Simulation summary

Task: estimate the r2SCAN result for a neutral N vacancy (V_N) in Be4ThN4 in P4/nbm, tetragonal (N-rich).
Answer: E_form 4.94 eV

Q: What does r2SCAN+rVV10 give for Bi2ScO4I in P4/mmm, tetragonal?
A: The average volume per atom is 17.2 Å^3/atom.

Task: estimate the r2SCAN result for the (10-12) face of Y3CuSiS7 in P6_3, hexagonal.
Answer: surface energy σ 0.78 J m-2

Task: estimate the r2SCAN result for Ba4Lu6O13 in Iba2, orthorhombic.
Answer: crystallographic density Dx 7.88 g/cm^3, formation energy ΔEcp relative to the most competing phases 64 meV atom⁻¹ and cohesive energy per atom 6.54 eV per atom

Task: estimate the r2SCAN result for Sc2Co3Ga in P6_3/mmc, hexagonal.
Answer: crystallographic density Dx 6.40 g/cm^3, formation energy ΔEcp relative to the most competing phases 14 meV atom⁻¹, cohesive energy per atom 4.58 eV per atom and density of states at the Fermi level 0.77 per eV per atom

Q: What does r2SCAN give for Mg5Tl2In12Si5Sb2As2P20 in C2, monoclinic?
A: The average volume per atom is 24.9 Å^3/atom.

Q: What does r2SCAN give for Ta19C20 in I4/m, tetragonal?
A: The magnetic moment is 0.00 Bohr magnetons per atom.

Q: What does r2SCAN+U give for the (010) face of HfV5O14 in Pca2_1, orthorhombic (on: cation)?
A: The cation-site H2O adsorption energy is -1.11 eV, the cation-site NH3 adsorption energy is -1.46 eV and the ΔΔE_ads(H2O − NH3) at a metal/metalloid ion site is 0.35 eV.